Q: What does LDA give for polar orthorhombic (Pca21) HfO2 with Y on 12.5% of the cation sites and compensating vacancies on 3.12% of the O sites, with the dopants filling adjacent cation planes in turn, normal to the polar phase's b axis (stress-free, Hf28Y4O62 cell, single domain, axis 1 the long one and 3 along the polarization as counted from fluorite) (remark: not checked against measurements)?
A: The piezoelectric strain constant d33 is -2.0 pm/V, the piezoelectric strain constant d31 is -0.1 pm/V, the piezoelectric strain constant d32 is -2.4 pm/V, the piezoelectric strain constant d15 is 1.5 pm/V, the piezoelectric strain constant d24 is 7.3 pm/V and the d33,f (clamped film, along c) is -2.84 pm/V.

Task: estimate the r2SCAN+rVV10 result for polar orthorhombic (Pca21) Hf0.5Zr0.5O2 with Ho on 18.8% of the cation sites and compensating vacancies on 4.69% of the O sites (stress-free, one quasi-random Hf13Zr13Ho6O61 cell, single domain, axis 1 the long one and 3 along the polarization as counted from fluorite) (remark: not checked against measurements; the polar phase is strongly distorted; a more distorted form of the stress-free polar phase is lower; functionals disagree widely).
Answer: piezoelectric strain constant d33 -0.4 pm/V and d33,f (clamped film, along c) -0.16 pm/V

Q: What does HSE06 give for the polar Pca2₁ phase of HfO2 with 18.8 cat.% Eu and compensating vacancies on 4.69% of O sites (stress-free, one Hf26Eu6O61 SQS, monodomain, 1 = long axis, 3 = polarization direction with fluorite as the nonpolar reference) (remark: not checked against measurements; the polar phase is strongly distorted; a more distorted form of the stress-free polar phase is lower; functionals disagree widely)?
A: The piezoelectric strain constant d33 is -3.8 pm/V and the d33,f (clamped film, along c) is -2.74 pm/V.

Q: What does GGA-PBEsol give for polar orthorhombic (Pca21) HfO2 with S on 1.56% of the anion sites (cell and ions relaxed to zero stress, Hf32O63S cell, single-domain state, 1 along the long axis, 3 along P measured from the fluorite phase) (remark: not checked against measurements)?
A: The piezoelectric strain constant d33 is -2.4 pm/V, the piezoelectric strain constant d31 is -2.4 pm/V, the piezoelectric strain constant d32 is -1.9 pm/V, the piezoelectric strain constant d15 is -2.5 pm/V, the piezoelectric strain constant d24 is 8.0 pm/V and the d33,f (clamped film, along c) is -3.81 pm/V.